First-principles data

With r2SCAN+rVV10 on rescaled r2SCAN geometries, we obtain for H trapped at a vacancy of Al in Ni2Al3 in P-3m1 (the lowest of the inequivalent Al sites, H next to 1 Ni) (remark: not checked against measurements; includes the vacancy's move to another kind of site) a vacancy trapping energy of interstitial hydrogen neglecting zero-point energy (positive when trapping is favorable) of 0.81 eV and a zero-point-corrected vacancy binding energy E_bind of interstitial H (ZPE from r2SCAN, positive when binding is favorable) of 0.85 eV. With PBEsol on rescaled r2SCAN geometries, we obtain for hydrogen trapped by the hafnium vacancy in cubic HfC (hafnium carbide) in Fm-3m (5-fold Hf-coordinated H, matrix C moved away from the lattice positions) (remark: not checked against measurements; the lone vacancy reconstructs, with host C displaced off the lattice sites) a vacancy trapping energy of interstitial hydrogen neglecting zero-point energy (positive when trapping is favorable) of 1.92 eV and a zero-point-corrected vacancy binding energy E_bind of interstitial H (ZPE from r2SCAN, positive when binding is favorable) of 2.08 eV. Calculations on hydrogen trapped by the aluminum vacancy in cubic AuAl2 (purple plague) in Fm-3m (H with 1 Au and 1 Al neighbors) with PBEsol on rescaled r2SCAN geometries (remark: not checked against measurements) yield a vacancy trapping energy of interstitial hydrogen neglecting zero-point energy (positive when trapping is favorable) of 0.76 eV and a zero-point-corrected vacancy binding energy E_bind of interstitial H (ZPE from r2SCAN, positive when binding is favorable) of 0.78 eV. With PBEsol on rescaled r2SCAN geometries, we obtain for hydrogen trapped by the molybdenum vacancy in hexagonal MoC (molybdenum monocarbide) in P-6m2 (H coordinated by 1 C) (remark: not checked against measurements) a vacancy trapping energy of interstitial hydrogen neglecting zero-point energy (positive when trapping is favorable) of 0.97 eV and a zero-point-corrected vacancy binding energy E_bind of interstitial H (ZPE from r2SCAN, positive when binding is favorable) of 0.99 eV. Calculations on hydrogen trapped by the aluminum vacancy in tetragonal NbAl3 (niobium trialuminide) in I4/mmm (energetically preferred site on the aluminum sublattice, hydrogen adjacent to 2 Nb and 2 Al) with PBEsol on rescaled r2SCAN geometries (remark: not checked against measurements) yield a vacancy trapping energy of interstitial hydrogen neglecting zero-point energy (positive when trapping is favorable) of 0.85 eV. With r2SCAN+rVV10 on rescaled r2SCAN geometries, we obtain for hydrogen trapped by the tantalum vacancy in cubic TaC (tantalum carbide) in Fm-3m (H coordinated by 1 C) (remark: not checked against measurements) a vacancy trapping energy of interstitial hydrogen neglecting zero-point energy (positive when trapping is favorable) of 1.85 eV and a zero-point-corrected vacancy binding energy E_bind of interstitial H (ZPE from r2SCAN, positive when binding is favorable) of 1.89 eV. With r²SCAN, we obtain for H trapped at a vacancy of C in Ti2AlC in P63/mmc (H next to 6 Ti) (remark: not checked against measurements) a vacancy trapping energy of interstitial hydrogen neglecting zero-point energy (positive when trapping is favorable) of 0.42 eV and an Eb of interstitial H to the vacancy (with ZPE, Eb > 0 for attraction) of 0.51 eV. With RPBE on rescaled r2SCAN geometries, we obtain for one H atom captured by the V monovacancy in cubic VC (vanadium carbide) in Fm-3m (5-fold V-coordinated H, matrix C moved away from the lattice positions) (remark: not checked against measurements; run without spin, though r2SCAN would give the crystal moments; the lone vacancy reconstructs, with host C displaced off the lattice sites) a vacancy trapping energy of interstitial hydrogen neglecting zero-point energy (positive when trapping is favorable) of 1.88 eV and a zero-point-corrected vacancy binding energy E_bind of interstitial H (ZPE from r2SCAN, positive when binding is favorable) of 2.01 eV. With PBEsol on rescaled r2SCAN geometries, we obtain for hydrogen trapped by the titanium vacancy in cubic TiC (titanium carbide) in Fm-3m (5-fold Ti-coordinated H, matrix C moved away from the lattice positions) (remark: not checked against measurements; the lone vacancy reconstructs, with host C displaced off the lattice sites) a vacancy trapping energy of interstitial hydrogen neglecting zero-point energy (positive when trapping is favorable) of 1.69 eV and a zero-point-corrected vacancy binding energy E_bind of interstitial H (ZPE from r2SCAN, positive when binding is favorable) of 1.83 eV. With r²SCAN, we obtain for hydrogen trapped by the nitrogen vacancy in trigonal Ta2N (ditantalum nitride) in P-31m (lowest in energy of the symmetry-distinct N sites, H–Ta coordination number 6) (remark: not checked against measurements) a vacancy trapping energy of interstitial hydrogen neglecting zero-point energy (positive when trapping is favorable) of 0.67 eV and an Eb of interstitial H to the vacancy (with ZPE, Eb > 0 for attraction) of 0.67 eV. With r²SCAN, we obtain for one hydrogen atom captured by a single vacancy in hexagonal Ti (titanium) in P63/mmc (H coordinated by 5 Ti) a vacancy trapping energy of interstitial hydrogen neglecting zero-point energy (positive when trapping is favorable) of 0.28 eV and an Eb of interstitial H to the vacancy (with ZPE, Eb > 0 for attraction) of 0.27 eV. With RPBE on rescaled r2SCAN geometries, we obtain for one H atom captured by the V monovacancy in hexagonal VSi2 (vanadium disilicide) in P6222 (H with 1 V and 2 Si neighbors) (remark: not checked against measurements) a vacancy trapping energy of interstitial hydrogen neglecting zero-point energy (positive when trapping is favorable) of 0.44 eV and a zero-point-corrected vacancy binding energy E_bind of interstitial H (ZPE from r2SCAN, positive when binding is favorable) of 0.47 eV. Calculations on hydrogen trapped by the silicon vacancy in orthorhombic RhSi (rhodium silicide) in Pnma (H coordinated by 3 Rh) with r2SCAN+rVV10 on rescaled r2SCAN geometries (remark: not checked against measurements) yield a vacancy trapping energy of interstitial hydrogen neglecting zero-point energy (positive when trapping is favorable) of 1.19 eV and a zero-point-corrected vacancy binding energy E_bind of interstitial H (ZPE from r2SCAN, positive when binding is favorable) of 1.19 eV. Calculations on one hydrogen atom captured by a single vacancy in hexagonal Zr (zirconium) in P63/mmc (H coordinated by 3 Zr) with r²SCAN yield a vacancy trapping energy of interstitial hydrogen neglecting zero-point energy (positive when trapping is favorable) of 0.28 eV and an Eb of interstitial H to the vacancy (with ZPE, Eb > 0 for attraction) of 0.31 eV. With RPBE, we obtain for one hydrogen atom captured by a single vacancy in cubic Ni (nickel) in Fm-3m (ferromagnetic state, H–Ni coordination number 5) a vacancy trapping energy of interstitial hydrogen neglecting zero-point energy (positive when trapping is favorable) of 0.24 eV and an Eb of interstitial H to the vacancy (with ZPE, Eb > 0 for attraction) of 0.25 eV. With r²SCAN, we obtain for hydrogen trapped by the platinum vacancy in cubic PtAl2 (platinum dialuminide) in Fm-3m (H coordinated by 2 Al) (remark: not checked against measurements) a vacancy trapping energy of interstitial hydrogen neglecting zero-point energy (positive when trapping is favorable) of 0.64 eV and an Eb of interstitial H to the vacancy (with ZPE, Eb > 0 for attraction) of 0.65 eV. Calculations on hydrogen trapped by the scandium vacancy in cubic ScAl in Pm-3m (H with 2 Al and 3 Sc neighbors) with RPBE on rescaled r2SCAN geometries (remark: not checked against measurements) yield a vacancy trapping energy of interstitial hydrogen neglecting zero-point energy (positive when trapping is favorable) of 0.08 eV and a zero-point-corrected vacancy binding energy E_bind of interstitial H (ZPE from r2SCAN, positive when binding is favorable) of 0.06 eV. With PBEsol on rescaled r2SCAN geometries, we obtain for hydrogen trapped by the titanium vacancy in orthorhombic TiSi (titanium monosilicide) in Pnma (H with 3 Ti and 4 Si neighbors) (remark: not checked against measurements) a vacancy trapping energy of interstitial hydrogen neglecting zero-point energy (positive when trapping is favorable) of 0.23 eV and a zero-point-corrected vacancy binding energy E_bind of interstitial H (ZPE from r2SCAN, positive when binding is favorable) of 0.25 eV. With PBEsol on rescaled r2SCAN geometries, we obtain for hydrogen trapped by the silicon vacancy in orthorhombic ZrSi2 (zirconium disilicide) in Cmcm (energetically preferred site on the silicon sublattice, hydrogen adjacent to 2 Zr and 2 Si) (remark: not checked against measurements) a vacancy trapping energy of interstitial hydrogen neglecting zero-point energy (positive when trapping is favorable) of 1.02 eV and a zero-point-corrected vacancy binding energy E_bind of interstitial H (ZPE from r2SCAN, positive when binding is favorable) of 1.06 eV. With r²SCAN, we obtain for H trapped at a vacancy of B in ZrB2 in P6/mmm (H next to 1 B) (remark: not checked against measurements) a vacancy trapping energy of interstitial hydrogen neglecting zero-point energy (positive when trapping is favorable) of 1.88 eV and an Eb of interstitial H to the vacancy (with ZPE, Eb > 0 for attraction) of 1.96 eV.